Within r²SCAN, Pt$_6$SbTi [P4/mmm] is found to have a mean Bader basin volume (Ti) of 8.7 Å³, a mean Bader basin volume (Pt) of 17.1 Å³ and a mean Bader basin volume (Sb) of 15.7 Å³.

CoNi$_3$ [Cmmm] was studied in r²SCAN, where its bulk modulus equals 219 GPa.

KMnNpO$_6$ [P312] was studied in r²SCAN+U, where its quadrupole coupling size (Mn) equals 2.53 MHz, its highest NQR line (Mn) equals 0.759 MHz, its field gradient Vzz (O) equals 5.41 ×10²¹ V/m², its field gradient's asymmetry (O) equals 0.86, its quadrupole coupling size (O) equals 3.35 MHz and its highest NQR line (O) equals 0.907 MHz.

Within r²SCAN, Ag$_2$AlCa [Pnma] is found to have a nearest neighbours (Ag–Al) of 2.63 Å and a nearest neighbours (Ca–Ag) of 3.15 Å.

Within r²SCAN, CaO$_6$Sr$_2$W [C2/m] is found to have an electron mass (along b) of 0.70 m_e, an electron mass (at 6° from c) of 0.92 m_e and an electron mass (at 6° from the normal to the bc plane) of 4.4 m_e.

CoFe$_3$Li$_4$O$_{16}$P$_4$ [Pm] was studied in r²SCAN+U, where its site moments (Co) equals -2.63 μB.

CaIrY [C2/m] was studied in r²SCAN, where its elastic constant (C11) equals 40.4 GPa, its elastic constant (C12) equals 39.5 GPa, its elastic constant (C13) equals 30.3 GPa, its elastic constant (C22) equals 90.1 GPa, its elastic constant (C23) equals 48.7 GPa and its elastic constant (C33) equals 120 GPa.

Cu$_3$Ni$_4$O$_{12}$Y [Im$\bar{3}$] was studied in r²SCAN+U, where its log moment slope with log volume equals 1.60 and its hydrostatic bulk modulus equals 208 GPa.

Within r²SCAN, LuNa$_2$O$_8$PW [Ibca] is found to have a volume of 14.0 Å³ per atom.

B$_2$FeO$_6$Pb [R$\bar{3}$] was studied in r²SCAN+U, where its field gradient Vzz (Pb) equals -7.74 ×10²¹ V/m², its field gradient's asymmetry (Pb) equals 0.00, its field gradient Vzz (Fe) equals -0.61 ×10²¹ V/m², its field gradient's asymmetry (Fe) equals 0.00, its field gradient Vzz (B) equals 2.71 ×10²¹ V/m² and its field gradient's asymmetry (B) equals 0.00.

Within r²SCAN, Cl$_8$I$_3$Sb [P$\bar{1}$] is found to have a r2SCAN gap without the coupling of 1.39 eV.

Within GW (G0W0 from r²SCAN), murdochite-type Ni6MnO8 [Fm-3m] is found to have a computed least direct gap of 2.90 eV, a computed band gap with spin-orbit coupling of 2.83 eV, a distance between the two spins' valence tops of 0.04 eV, a distance between the two spins' conduction bottoms of 0.43 eV, a quasiparticle weight at valence top of 0.68 and a quasiparticle weight at conduction bottom of 0.70.

Within r²SCAN+rVV10, V2O5 [P1] is found to have an electron mass within layers of 1.4 m_e, an electron density of states mass of 4.5 m_e, an effective density of conduction states at 300 K of 2.4e+20 per cm³, a distance to the next conduction band of 0.35 eV, a hole mass of 4.5 m_e and a hole mass within layers of 3.7 m_e.

B$_4$HoV [Pbam] was studied in r²SCAN, where its formation energy equals -0.80 eV per atom.

Within r²SCAN+U, Ca$_3$Mn$_4$O$_{12}$Y [Pm] is found to have a log moment slope with log volume of 0.55 and a hydrostatic bulk modulus of 186 GPa.

Ca$_4$H$_{22}$Mg$_4$Ru$_3$ [P$\bar{4}$3m] was studied in HSE, where its computed band gap equals 3.89 eV.